amorphous indium gallium oxide with an atomic In:Ga ratio of 1:1, O atom (of a hydroxyl; neighbours Ga at 1.95 Å (which has 5 O), In at 2.37 Å (4 O), In at 2.39 Å (6 O); H at 0.983 Å; 0.98 Å from the defect) at interstitial H (charge -1; as a hydroxyl; nearest metals Ga at 2.5 Å, In at 2.7 Å, Ga at 2.8 Å, In at 3.1 Å and Ga at 3.3 Å); LAK ΔSCF on r²SCAN geometries (remark: a learned potential made the glass; it may ionize in a larger cell; metals trap two of the electrons, and in HSE06 such forms are almost never as stable as charge +1; includes a lasting rearrangement of the glass; without the cell's charged background, about 0.2 eV higher per unit of positive charge); O 1s binding energy relative to the average for oxygen in the defect-free film: 0.60 eV
W(110) (clean surface), O atom (bonded to H and C, and to W of the surface) of intact adsorbed HCOOH, areal coverage of 0.88 per square nanometer; PBEsol ΔSCF on r²SCAN+rVV10 geometries (remark: not checked against measurements); XPS chemical shift of O 1s vs. O bonded to H and C in the free HCOOH molecule, corrected by adding the adsorbate-free surface's work function: -2.39 eV
amorphous indium zinc oxide with an atomic In:Zn ratio of 1:1, O atom (neighbours Zn at 1.91 Å (which has 4 O), Zn at 1.93 Å (3 O), In at 2.19 Å (5 O), In at 2.41 Å (6 O); 3.43 Å from the defect) at an O vacancy (charge +2; the missing O was bonded to 2 In and 1 Zn; nearest metals In at 2.0 Å, In at 2.1 Å, Zn at 2.8 Å, Zn at 3.3 Å and Zn at 3.5 Å); LAK ΔSCF on r²SCAN geometries (remark: not checked against measurements; a learned potential made the glass; without the cell's charged background, about 0.2 eV higher per unit of positive charge); O 1s binding energy relative to the average for oxygen in the defect-free film: 0.42 eV
amorphous 1:3:6 indium-gallium-zinc oxide, O atom (neighbours Ga at 1.83 Å (which has 4 O), Zn at 2.05 Å (4 O), Zn at 2.20 Å (4 O), In at 2.24 Å (5 O); 3.28 Å from the defect) at an O vacancy (charge +2; the missing O was bonded to 1 Ga and 3 Zn; nearest metals Zn at 2.1 Å, Zn at 2.4 Å, Ga at 2.5 Å, Ga at 2.9 Å and Zn at 3.2 Å); r²SCAN ΔSCF (remark: not checked against measurements; a learned potential made the glass; the structure isn't a minimum in HSE06; includes a lasting rearrangement of the glass; without the cell's charged background, about 0.2 eV higher per unit of positive charge); O 1s binding energy relative to the average for oxygen in the defect-free film: 0.11 eV
amorphous indium zinc oxide with an atomic In:Zn ratio of 2:1, O atom (neighbours In at 2.13 Å (which has 6 O), In at 2.16 Å (4 O), In at 2.20 Å (5 O), In at 2.57 Å (6 O); 2.88 Å from the defect) at an O vacancy holding one H (charge -1; as H on metal; the missing O was bonded to 3 In; nearest metals In at 2.0 Å, In at 2.0 Å, In at 2.2 Å, In at 3.3 Å and In at 3.8 Å); HSE06 ΔSCF on r²SCAN geometries (remark: not checked against measurements; a learned potential made the glass; the structure isn't a minimum in HSE06; it may ionize in a larger cell; metals trap two of the electrons, and in HSE06 such forms are almost never as stable as charge +1; includes a lasting rearrangement of the glass; without the cell's charged background, about 0.2 eV higher per unit of positive charge); O 1s binding energy relative to the average for oxygen in the defect-free film: 0.01 eV
underdense amorphous InGaZnO4 of density 5.53 g/cm³, O atom (of those within 4 Å) whose 1s level changes most at an O vacancy (charge 0); r²SCAN ΔSCF (remark: not checked against measurements; a learned potential made the glass; some sites may ionize in a larger cell; some sites include a lasting rearrangement of the glass); O 1s XPS binding energy shift from the oxygen average of the defect-free film, mean of the 4 sites coordinated to 1 In and 2 Ga: 0.23 eV; average O 1s chemical shift for oxygen bonded to 1 In, 1 Ga and 1 Zn (7 sites, relative to the mean oxygen binding energy in the defect-free film): -0.17 eV
amorphous 4:1:1 indium-gallium-zinc oxide, O atom (of a hydroxyl; neighbours In at 2.13 Å (which has 5 O), In at 2.25 Å (6 O), In at 2.53 Å (6 O); H at 0.978 Å; 0.98 Å from the defect) at interstitial H (charge +1; as a hydroxyl; nearest metals In at 2.4 Å, In at 2.6 Å, In at 2.7 Å, Zn at 2.7 Å and In at 3.1 Å); LAK ΔSCF on r²SCAN geometries (remark: a learned potential made the glass; without the cell's charged background, about 0.2 eV higher per unit of positive charge); O 1s binding energy relative to the average for oxygen in the defect-free film: 1.79 eV
α-cristobalite SiO2(101) with 4.9 Q³ silanols/nm², O atom (in C6H20GeHfN3O3; bonded to H and Ge; donating an H bond to N; one of 2 alike) of the adsorbed product of the step Ge-O-H* + Hf(NMe2)4 → Ge-O-Hf(NMe2)3* + HNMe2 (earlier: GeCl4 binds at O-H and loses Cl as HCl, then H2O replaces the grafted group's Cl with OH, releasing HCl (three times)), areal coverage of 0.61 per square nanometer; HSE06 ΔSCF on r²SCAN+rVV10 geometries (remark: not checked against measurements; the product may have lower forms); O 1s binding energy shift relative to O bonded to 2 H in gas-phase H2O: -2.71 eV
α-Al2O3 (R-3c), Ge on Al's site next to interstitial H, charge 0, atom: O with 3 Al at 1.89 to 1.98 Å and 1 Ge at 2.04 Å, 2.0 Å from the defect; HSE06 ΔSCF on r²SCAN geometries (remark: such values missed their lab check); O 1s core-level shift relative to the perfect crystal: 0.13 eV
TiN(111)/orthorhombic Hf0.5Zr0.5O2/TiN(111) stack, O atom (bonded to 2 Hf at 2.13 to 2.62 Å and 3 Ti at 2.17 to 2.19 Å; 1.3 Å outside the electrode's outer plane that the polarization points away from) in a stack; PBEsol ΔSCF on r²SCAN geometries (remark: atoms' shifts narrowly missed their lab check; one small model of the interface; the stack's own moments are left out; the shift's zero is unsure by a few tenths of an eV); O 1s BE shift (vs. mean line in orthorhombic Hf0.5Zr0.5O2, 3–5.5 Å from the metal): -0.13 eV; initial-state part of the O 1s shift (relative to the mean line 3 to 5.5 Å from the metal in the orthorhombic Hf0.5Zr0.5O2): 0.41 eV; final-state (screening) part of the O 1s shift (relative to the mean line 3 to 5.5 Å from the metal in the orthorhombic Hf0.5Zr0.5O2): -0.54 eV
HfO2 on Al2O3 (both amorphous), O atom (bonded to 1 H at 0.96 Å and 2 Al at 1.89 to 1.99 Å; bonded to the added H; 2.6 Å into the amorphous Al2O3 from the interface) at interstitial H (charge +1; 1.9 Å into the amorphous Al2O3 from the interface) in a stack; HSE06 ΔSCF (remark: atoms' shifts narrowly missed their lab check; one small model of the interface; the band offset between the layers probably has the wrong sign); O 1s XPS peak shift toward higher binding energy from the average position inside the amorphous HfO2 before the defect is introduced: 3.31 eV
amorphous 2:1:1 indium-gallium-zinc oxide, O atom (neighbours In at 2.03 Å (which has 6 O), In at 2.06 Å (5 O), In at 2.16 Å (6 O)), quenched, defect-free, sample ID 4; HSE06 ΔSCF on r²SCAN geometries (remark: not checked against measurements; a learned potential made the glass); O 1s binding energy relative to the average for oxygen in the defect-free film: -0.42 eV
clean C54-TiSi2(001), O atom (bonded to H and C, and to Ti of the surface) of intact adsorbed acetic acid, areal coverage of 0.64 per square nanometer; PBEsol ΔSCF on r²SCAN+rVV10 geometries (remark: not checked against measurements; the thin slab distorts; the surface is metastable, as it has a lower form); XPS chemical shift of O 1s vs. O bonded to H and C in the free AcOH molecule, corrected by adding the adsorbate-free surface's work function: -2.42 eV
ZrO2 on Al2O3 (both amorphous), O atom (bonded to 3 Al at 1.77 to 1.80 Å; 4.7 Å from the defect's centre; 3.4 Å into the amorphous Al2O3 from the interface) at an O vacancy (charge 0; 5.2 Å into the amorphous Al2O3 from the interface) in a stack; PBEsol ΔSCF on HSE06 geometries (remark: atoms' shifts narrowly missed their lab check; one small model of the interface); change in the same atom's O 1s binding energy on introducing the defect: -0.10 eV; initial-state component of the O 1s CLS vs. the same atom in the defect-free cell: -0.13 eV; screening part of the defect-induced O 1s core-level shift (same atom, with vs. without the defect): 0.03 eV
amorphous In-Ga-Zn oxide (In:Ga:Zn = 3:2:1), O atom (neighbours Ga at 1.80 Å (which has 4 O), In at 2.13 Å (6 O), In at 2.23 Å (5 O), Zn at 2.36 Å (4 O); 2.6 Å from the defect) at an O vacancy holding two H (charge 0; as two H on metals; the missing O was bonded to 2 In and 1 Zn; nearest metals In at 2.0 Å, Zn at 2.3 Å, In at 2.4 Å, Ga at 2.8 Å and Ga at 3.4 Å); LAK ΔSCF on r²SCAN geometries (remark: not checked against measurements; a learned potential made the glass); O 1s binding energy relative to the average for oxygen in the defect-free film: 0.04 eV
SiO2/Si0.75Ge0.25(110) strained to Si, O atom (bonded to 3 Si at 1.77 to 1.81 Å; 1.8 Å from the defect's centre; 3.7 Å into the amorphous SiO2 from the interface) at a Si dangling bond (backed by three O) (charge +1; 4.0 Å into the amorphous SiO2 from the interface) in a stack; r²SCAN ΔSCF on HSE06 geometries (remark: atoms' shifts narrowly missed their lab check; one small model of the interface; atoms move off their sites); change in the same atom's O 1s binding energy on introducing the defect: 2.77 eV
amorphous 3:1:1 indium-gallium-zinc oxide, O atom (of a hydroxyl; neighbours In at 2.13 Å (which has 6 O), In at 2.18 Å (6 O), In at 2.25 Å (6 O); H at 0.975 Å; 0.98 Å from the defect) at interstitial H (charge +1; as a hydroxyl; nearest metals In at 2.4 Å, In at 2.5 Å, In at 2.6 Å, Ga at 3.1 Å and In at 3.1 Å); LAK ΔSCF on r²SCAN geometries (remark: a learned potential made the glass; without the cell's charged background, about 0.2 eV higher per unit of positive charge); O 1s binding energy relative to the average for oxygen in the defect-free film: 2.19 eV
Ru(0001), with a quarter layer of O in hcp hollows (2×2), O atom (in O2Ru; bonded to Ru) of reacted RuO4 (split into O2Ru (on Ru) and 2 × O (on Ru)), coverage 0.99 per nm²; RPBE ΔSCF on r²SCAN+rVV10 geometries (remark: not checked against measurements; other products may be lower); ΔE_B(O 1s) relative to Ru-bonded O in RuO4 gas with the surface's pre-adsorption work function added: -4.60 eV
amorphous gallium zinc oxide with an atomic Ga:Zn ratio of 1:2, O atom (neighbours Ga at 1.86 Å (which has 4 O), Zn at 2.01 Å (4 O), Zn at 2.01 Å (4 O), Zn at 2.18 Å (4 O); 2.73 Å from the defect) at an O vacancy (charge +2; the missing O was bonded to 4 Zn; nearest metals Zn at 2.1 Å, Zn at 2.4 Å, Zn at 2.5 Å, Zn at 2.9 Å and Ga at 3.0 Å); r²SCAN ΔSCF (remark: not checked against measurements; a learned potential made the glass; includes a lasting rearrangement of the glass; without the cell's charged background, about 0.2 eV higher per unit of positive charge); O 1s binding energy relative to the average for oxygen in the defect-free film: 0.24 eV
amorphous HfO2 on amorphous InGaZnO4, O atom (bonded to 2 Ga at 1.84 to 1.88 Å and 1 In at 2.07 Å; 4.5 Å from the defect's centre; 4.3 Å into the amorphous InGaZnO4 from the interface) at an O vacancy (charge +2; 6.5 Å into the amorphous InGaZnO4 from the interface) in a stack; HSE06 ΔSCF (remark: atoms' shifts narrowly missed their lab check; one small model of the interface); O 1s XPS peak shift toward higher binding energy from the average position inside the amorphous InGaZnO4 before the defect is introduced: 0.57 eV
amorphous 1:3:2 indium-gallium-zinc oxide, O atom (neighbours Ga at 1.83 Å (which has 4 O), Ga at 1.84 Å (5 O), Zn at 1.98 Å (4 O); 3.17 Å from the defect) at an O vacancy holding one H (charge +1; as H on metal; the missing O was bonded to 1 In and 2 Ga; nearest metals Ga at 1.8 Å, In at 2.1 Å, Ga at 2.8 Å, Ga at 3.2 Å and Ga at 3.2 Å); LAK ΔSCF on r²SCAN geometries (remark: not checked against measurements; a learned potential made the glass; without the cell's charged background, about 0.2 eV higher per unit of positive charge); O 1s binding energy relative to the average for oxygen in the defect-free film: 0.23 eV
amorphous In-Ga-Zn oxide (In:Ga:Zn = 4:2:3), O atom (neighbours In at 2.19 Å (which has 5 O), In at 2.20 Å (5 O), In at 2.27 Å (5 O), In at 2.35 Å (5 O); 2.73 Å from the defect) at an O vacancy holding one H (charge +1; as H on metal; the missing O was bonded to 1 In, 1 Ga and 1 Zn; nearest metals Ga at 2.0 Å, Zn at 2.0 Å, In at 2.2 Å, In at 3.2 Å and In at 3.3 Å); LAK ΔSCF on r²SCAN geometries (remark: not checked against measurements; a learned potential made the glass; includes a lasting rearrangement of the glass; without the cell's charged background, about 0.2 eV higher per unit of positive charge); O 1s binding energy relative to the average for oxygen in the defect-free film: 0.30 eV
amorphous Al2O3 on amorphous InGaZn4O7, O atom (bonded to 1 Si at 1.65 Å, 1 Ga at 1.90 Å and 1 Zn at 2.17 Å; bonded to the added Si; 3.9 Å into the amorphous InGaZn4O7 from the interface) at Si on Zn's site with added H (charge +1; 2.6 Å into the amorphous InGaZn4O7 from the interface) in a stack; r²SCAN ΔSCF on HSE06 geometries (remark: atoms' shifts narrowly missed their lab check; one small model of the interface; includes a wider rearrangement of the stack); change in the same atom's O 1s binding energy on introducing the defect: 2.06 eV
Si3N4(0001) (β phase, NH2: 6.0 nm⁻², NH: 6.0 nm⁻²), O atom (in C6H15O3Si; bonded to C and Si; accepting an H bond from N; one of 3 alike) of the adsorbed product of the step N-H* + Si(OEt)4 → N-Si(OEt)3* + EtOH, areal coverage of 0.67 per square nanometer; HSE06 ΔSCF on r²SCAN+rVV10 geometries (remark: not checked against measurements; the product may have lower forms); O 1s XPS chemical shift with respect to gaseous tetraethyl orthosilicate (O bonded to C and Si): -1.24 eV
amorphous 10:1:1 indium-gallium-zinc oxide, O atom (neighbours In at 2.12 Å (which has 5 O), In at 2.14 Å (5 O), In at 2.20 Å (5 O), Zn at 2.32 Å (5 O)), quenched, defect-free, sample ID 1; LAK ΔSCF on r²SCAN geometries (remark: not checked against measurements; a learned potential made the glass); O 1s binding energy relative to the average for oxygen in the defect-free film: 0.23 eV
HfO2/nitrided-SiO2 gate stack on Si(001), O atom (bonded to 1 Si at 1.63 Å and 2 Hf at 2.26 to 2.30 Å; 1.8 Å into the amorphous SiO2 from the SiO2/HfO2 interface nearest the channel's upper face) in a stack; PBEsol ΔSCF on HSE06 geometries (remark: atoms' shifts narrowly missed their lab check; one small model of the interface); O 1s photoelectron peak shift in binding energy, zeroed at the mean line within the amorphous SiO2 film on the channel's upper side: -0.92 eV; O 1s ΔBE (initial-state part, ref. mean BE inside a-SiO2 on the top side of the channel): -0.33 eV; screening term in ΔE_B(O 1s), with zero at the interior mean of the a-SiO2 film on the top surface of the channel: -0.59 eV
amorphous In-Ga-Zn oxide (In:Ga:Zn = 1:1:2), O atom (neighbours Ga at 1.78 Å (which has 3 O), Zn at 1.96 Å (4 O), Zn at 2.02 Å (4 O); 3.41 Å from the defect) at an O vacancy (charge +2; the missing O was bonded to 1 In, 1 Ga and 2 Zn; nearest metals Zn at 2.4 Å, In at 2.5 Å, Zn at 2.7 Å, Zn at 2.9 Å and Ga at 3.0 Å); HSE06 ΔSCF on r²SCAN geometries (remark: not checked against measurements; a learned potential made the glass; includes a lasting rearrangement of the glass; without the cell's charged background, about 0.2 eV higher per unit of positive charge); O 1s binding energy relative to the average for oxygen in the defect-free film: 0.57 eV
Ge(100)-p(2×2) (clean, buckled dimers), O atom (bonded to H and C, and to Ge of the surface) of intact adsorbed EtOH, areal coverage of 0.78 per square nanometer; PBEsol ΔSCF on r²SCAN+rVV10 geometries (remark: not checked against measurements); core-level O 1s binding-energy shift (relative to O bonded to H and C in gaseous EtOH): -0.07 eV
amorphous HfO2 on monolayer MoS2, O atom (bonded to 1 O at 1.46 Å and 3 Hf at 2.21 to 2.38 Å; 1.5 Å from the defect's centre; 2.7 Å into the amorphous HfO2 from the interface) at an O dangling bond (backed by two Hf) (charge +1; 1.8 Å into the amorphous HfO2 from the interface) in a stack; r²SCAN ΔSCF on HSE06+D3(BJ) geometries (remark: atoms' shifts narrowly missed their lab check; one small model of the interface); O 1s XPS peak shift toward higher binding energy from the average position inside the amorphous HfO2 before the defect is introduced: 2.59 eV
clean (10-10)-oriented AlN surface, O atom (in C5H7O2; bonded to C, and to Al of the surface; O-C 1.37 Å, O-surface Al 1.75 Å) of reacted acetylacetone (enol) (split into C5H7O2 (on Al and N) and H (on N)), areal coverage of 1.08 per square nanometer; r²SCAN ΔSCF on r²SCAN+rVV10 geometries (remark: not checked against measurements; other products may be lower); O 1s BE shift (ref. C-bonded O in Hacac gas): -1.29 eV; initial-state part of the O 1s shift (relative to O bonded to C in gaseous Hacac): -0.26 eV; final-state (screening) part of the O 1s shift (relative to O bonded to C in gaseous Hacac): -1.03 eV
amorphous 5:1:6 indium-gallium-zinc oxide, O atom (of a hydroxyl; neighbours In at 2.23 Å (which has 6 O), Zn at 2.29 Å (4 O), In at 2.34 Å (6 O); H at 0.981 Å; 0.98 Å from the defect) at interstitial H (charge -1; as a hydroxyl; nearest metals In at 2.6 Å, In at 2.7 Å, In at 2.7 Å, Zn at 2.8 Å and Ga at 2.9 Å); LAK ΔSCF on r²SCAN geometries (remark: a learned potential made the glass; metals trap two of the electrons, and in HSE06 such forms are almost never as stable as charge +1; includes a lasting rearrangement of the glass; without the cell's charged background, about 0.2 eV higher per unit of positive charge); O 1s binding energy relative to the average for oxygen in the defect-free film: 1.38 eV
orthorhombic Hf0.5Zr0.5O2(100) on amorphous SiO2, O atom (bonded to 2 Zr at 2.04 to 2.17 Å and 1 Hf at 2.15 Å; 2.4 Å from the defect's centre; 1.9 Å into the orthorhombic Hf0.5Zr0.5O2 from the interface) at interstitial H (charge -1; 0.4 Å into the amorphous SiO2 from the interface) in a stack; HSE06 ΔSCF (remark: atoms' shifts narrowly missed their lab check; one small model of the interface; the alloy is an ordered stand-in); core-level O 1s binding-energy shift (relative to the mean line inside the orthorhombic Hf0.5Zr0.5O2 without the defect): -0.37 eV